Computed values

compound	symmetry	system	functional	remark	calculated width of the largest electronic gap close to EF [eV]	calculated electronic gap between occupied and empty levels [eV]
Ga3Al4PAs6	Cm, no. 8	neutral As_Al (site 1 of 4), 42 atoms/cell	PBEsol	-	0.223	0.000
K3B2Nb3O12	P31m	-	PBEsol	doubtful: two programs disagree under PBEsol	2.350	2.350
In2Al2AsSb3	Pmm2, no. 25	-	HSE06@PBE	-	0.622	0.622
GeSiO4	P21/c, no. 14	neutral V_Ge, 36 atoms/cell	PBE	doubtful: the moment doesn't fit the electron count, so bands are partly filled on this k-mesh	2.698	0.000